Computed values

Nb9As4S8 [P-62m], (0001) surface by r²SCAN → surface energy γ 0.3 J/m2
Cd<sub>8</sub>MgTeS<sub>8</sub>(0001) surface [P-31m, trigonal] by r²SCAN → surface energy γ 0.5 J/m2